Computed values

In experiments on unstrained TiO2 (anatase, I41/amd), the electronic permittivity is 6.25 (at 600 nm), the refractive index is 2.5612 (at 589.3 nm) and the size of the birefringence is 0.073 (at 589 nm). Within DFT (PBE), anatase TiO2 in I4_1/amd (-1.2% biaxial strain parallel to (001)) is found to have a lowest optical phonon at the zone centre (negative if imaginary) of 142.8 cm⁻¹, a mean electronic relative permittivity of 6.664, a long-wavelength refractive index (mean over directions) of 2.582 and a birefringence (extraordinary less ordinary index) of -0.119.